First-principles data

Compound & System & Method & Remark & Result \\
\hline
La on Hf's site in a stack of monoclinic HfO2(010) between Mo(110) electrodes & 8.0 Å from the electrode's outer plane at interface 1, in the monoclinic HfO2, at a site bonded to 7 O, 9.4×10¹³ per cm² & r²SCAN & one site in one model; not checked against measurements & formation energy E$_{form}$ at the metal electrode's Fermi level (chemical potentials from dhcp La and hcp Hf) 0.94 eV \\
H_O substitution in the TiN(001)/amorphous ZrO$_{2}$/TiN(001) sandwich containing 5.2 extra O per nm² & 1.9 Å from the electrode's outer plane at interface 1, at a site bonded to 1 Ti + 2 Zr, 8.6×10¹³ per cm² & r²SCAN & one site in one model; includes a wider rearrangement of the stack; not checked against measurements & formation energy at the Fermi energy of the electrode, using H$_{2}$ and O$_{2}$ molecules as chemical potential references 4.49 eV \\
Al_Hf substitution in the TiN(001)/amorphous HfO$_{2}$/TiN(001) sandwich & 5.2 Å from the electrode's outer plane at interface 1, in the amorphous HfO2, at a site bonded to 6 O, 8.6×10¹³ per cm² & LAK & one site in one model; not checked against measurements & defect formation energy, Fermi level at that of the electrode, fcc Al and hcp Hf references 0.26 eV \\
F on O's site in a stack of amorphous SiO2 between TaN(001) electrodes with 4.0 more O per nm² & 9.2 Å from the electrode's outer plane at interface 1, in the amorphous SiO2, at a site bonded to 2 Si, 8.0×10¹³ per cm² & HSE & one site in one model; a lone defect's would differ; not checked against measurements & formation energy at the Fermi energy of the electrode, using F$_{2}$ and O$_{2}$ molecules as chemical potential references 1.90 eV \\
interstitial B in a stack of amorphous HfO2 and amorphous SiO2 between TiN(001) electrodes with 1.7 more O per nm² & 1.5 Å from the electrode's outer plane at interface 1 (with the amorphous HfO2), 8.6×10¹³ per cm² & LAK & one site in one model; includes a wider rearrangement of the stack; not checked against measurements & formation energy at the electrode's Fermi level (against α-rhombohedral B) 2.06 eV \\